Simulation summary

[r2SCAN meta-GGA] Na2ZnSiSe4 (I-4): m_e* = 0.25 m_0
[r2SCAN+D3(BJ)-ATM] Zn2Sn2GeO8 (C2): m_e* = 0.26 m_0
[r2SCAN+D4] CsGaNH (P3m1): m_e* = 0.44 m_0
[DFT (PBEsol)] Ag2CaSnCl6 (R3): m_e* = 1.71 m_0
[OFR2] Na4H2O2BrCl (Pm): m_e* = 0.39 m_0
[DFT (PBEsol)] ordered CdSe0.25S0.5Te0.25 (Pm): m_e* = 0.08 m_0
[DFT (PBEsol)] ordered ZnSn0.5Ge0.5O3 (R3): m_e* = 0.21 m_0
[TASK] GaAlB3N5 (R3m): m_e* = 0.43 m_0
[HSE06 hybrid DFT] Ag2SnSeSTe (Cc): m_e* = 0.12 m_0
[r2SCAN meta-GGA] KMgZnBO3Cl2 (R3): m_e* = 0.52 m_0
[HSE06 hybrid DFT] CuHg2GaTe2SeS (P1): m_e* = 0.06 m_0
[DFT (PBEsol)] BeSiP2 (Pna21): m_e* = 0.34 m_0
[DFT (PBEsol)] LiGaSbH (P3m1): m_e* = 0.24 m_0
[DFT (PBEsol)] NaBiTi2O6 (Pmm2) (remark: doubtful: it relaxed to a cell whose proportions differ from the given one's by over 8%): m_e* = 1.13 m_0
[r2SCAN meta-GGA] Al2STeSe (Cc) (remark: doubtful): m_e* = 0.37 m_0
[BEEF-vdW] In2GaAl3Sb6 (C222): m_e* = 0.04 m_0